Simulation summary

| Compound | Method | Remark | Result |
|---|---|---|---|
| Pt3Sb on amorphous SiO2 | r2SCAN | a learned potential made the glass | effective gate work function φm,eff 4.75 eV; electrode work function (WF) after interface cleavage 4.70 eV; rigid work of separation 0.057 J m⁻² |
| Mg3Ba gate electrode on amorphous HfSiO4 | r2SCAN | a learned potential made the glass; this method failed a lab check: effective work function on HfO₂ | effective gate work function φm,eff 3.53 eV |
| Au3Ta gate electrode on amorphous ZrO2 | r2SCAN | a learned potential made the glass; this method failed a lab check: effective work function on HfO₂ | effective gate work function φm,eff 4.45 eV |
| Pt3Be gate electrode on amorphous ZrO2 | r2SCAN | a learned potential made the glass; this method failed a lab check: effective work function on HfO₂ | effective gate work function φm,eff 4.96 eV |